Q: What does DD-RSH-CAM give for B in an interstitial position (B_{i}) in bixbyite yttrium oxide (remark: a lower state may be missing; the carriers may be the host's own; a charge may not be stable; the host's gap may be too wide; this method missed its lab check)?
A: The transition level above valence band (-2/-3) is 6.64 eV and the transition level below conduction band (-2/-3) is 0.44 eV.

Q: What does CCSD(T)//ωB97X-D3(BJ) give for the gas-phase dissociation GaMe2(nBu) → GaMe(nBu) + CH3 (remark: not checked against measurements)?
A: The bond dissociation energy at 0 K is 3.27 eV.

Task: estimate the ωB97M-V/SMD//B3LYP-D4 result for the second transition state in the aqueous cleavage of the Si-Si bond of SiH3-SiH3 (a cluster model of silicon) by water (4 further explicit waters, in pure water, associative path; at this point: Si-Si breaks).
Answer: Si-Si Wiberg bond order (bond to the leaving group) 0.48, intrinsic atomic orbital charge on the central Si 0.82 e and intrinsic atomic orbital charge on the leaving Si -0.10 e

Q: What does HSE06 (partly with r2SCAN force constants) + T-matrix and Boltzmann transport give for a Ge substitutional on Zr (Ge_{Zr}) in m-zirconia (neutral, averaged over directions) (remark: the same calculation in r2SCAN missed its lab check; the host's anharmonic force constants fit less well than usual)?
A: The lattice thermal conductivity at 300 K (1e17 defects/cm³) is 10.6 W/(m K), the lattice thermal conductivity at 300 K (1e18 defects/cm³) is 10.6 W/(m K), the lattice thermal conductivity at 300 K (1e19 defects/cm³) is 10.4 W/(m K), the lattice thermal conductivity at 300 K (1e20 defects/cm³) is 9.20 W/(m K) and the lattice thermal conductivity at 300 K (1e21 defects/cm³) is 5.69 W/(m K).

Task: estimate the HSE06 result for an As-vacancy defect near the interface of pseudomorphically strained In0.5Al0.5As on In0.5Ga0.5As(001) (9.5 Å into the In0.5Ga0.5As from interface 2, at a site bonded to 2 Ga + 2 In) (remark: one site in one model; a metastable level; this method missed its lab check).
Answer: vertical level above valence band of In0.5Ga0.5As (charge +3 to +2) 0.51 eV, relaxation energy after the vertical transition (charge +3 to +2) 0.51 eV and mass-weighted displacement ΔQ between the charge states (+3/+2) 10.1 amu^½ Å

Q: What does HSE06 at r2SCAN's lattice give for Ti on Si's site next to interstitial N in 4H-SiC (space group P63mc) (4H polytype, charge 0, Cs symmetry, local vibrational mode: the highest of 2, mainly a stretch of C-N)?
A: The harmonic wavenumber is 1453 cm-1.

Q: What does optB88-vdW//rev-vdW-DF2 give for Ni(PF3)4 on Al/Ni-terminated NiAl(110) with 7.3 preadsorbed CH3 per nm² (1.64 nm² cell) (remark: the same calculation in rev-vdW-DF2 missed its lab check on clean surfaces)?
A: The adsorption energy (negative if bound) is -0.70 eV and the change in adsorption energy from the clean surface (positive if weaker) is -0.07 eV.

Q: What does r2SCAN ΔSCF on r2SCAN+rVV10 geometries give for a surface Ti atom (bonded to 5 O, and to Br of the adsorbate; 1.6 Å below the adsorbate-free surface's top heavy atom; one of 4 alike) beside intact adsorbed HfBr4 on (001)-oriented anatase TiO2 after surface hydroxylation (4.7 × 10¹⁴ terminal OH groups/cm²) (coverage 0.78 per nm²) (remark: its lab check passed, but had no case like this; the real surface's full reconstruction is left out; its calibration, in a metal, may not carry over; less sure, as electrons probably drifted into a level that the hole pulls down; less sure for a transition metal in a compound)?
A: The core-level Ti 2p3/2 binding energy (from the vacuum level of the adsorbate-free surface, calibrated to one measured line) is 463.00 eV.